Computed values

CaIr6Ga12 [R-3m, no. 166] by r²SCAN → bare Drude plasma energy 3.55 eV, minimum unscreened ħω_p over polarizations 3.10 eV, first (lowest) plasmon energy 16.55 eV, solar absorptance of an opaque sample 47 %, luminous transmittance of a 10 nm thick film 26 %, spectral width of the hyperbolic regime 0.00 eV
Lu3RuO7 [Amm2, no. 38] by r²SCAN → O 2p PDOS per atom integrated over occupied states 4.9, band center ε_2p − E_VBM of occupied O states -2.68 eV
Y5PS4 [I4/m] by r²SCAN → bare Drude plasma energy 5.94 eV, minimum unscreened ħω_p over polarizations 5.82 eV, first (lowest) plasmon energy 2.50 eV, transparency window width above the plasmon energy 0.29 eV, Q_LSP (−ε′/ε″) at 633 nm 3.1, solar absorptance of an opaque sample 31 %
BaPtP [P-6m2, no. 187] by r²SCAN → EFG tensor eigenvalue Vzz for Ba -13.1 ×10²¹ V/m², Ba-site field-gradient asymmetry parameter 0.00, Ba quadrupolar coupling constant CQ (absolute value) 74.9 MHz, highest pure quadrupole resonance frequency of barium 37.5 MHz, EFG tensor eigenvalue Vzz for P -5.30 ×10²¹ V/m², P-site field-gradient asymmetry parameter 0.00
Zn12Sn [I4/mmm, no. 139] by r²SCAN (remark: metallic, and in good metals electrons carry most of the heat) → B/G 2.50, longitudinal wave speed cL 4.08 km s⁻¹, sound velocity vT (shear mode) 2.08 km s⁻¹, Debye sound velocity vD 2.33 km s⁻¹, T_Debye 278 K, lower limit of lattice thermal conductivity 0.73 W m-1 K-1
ZnCrSnF6 [Cc, no. 9] by r2SCAN+U → mean Bader charge on zinc atoms 1.50 e, mean Bader charge on chromium atoms 1.58 e, mean Bader charge on tin atoms 1.66 e, mean Bader charge on fluorine atoms -0.79 e
Cs2NaCdF6 [Fm-3m] by r²SCAN → magnetic moment 0.10 μB per atom
BiGaO3 [R-3, no. 148] by r2SCAN+rVV10 → ΔE_hull 75 meV/atom, cohesive energy 4.51 eV atom⁻¹, ρ_calc 7.48 g/cm3, ΔHf (incl. SOC) -1.611 eV atom⁻¹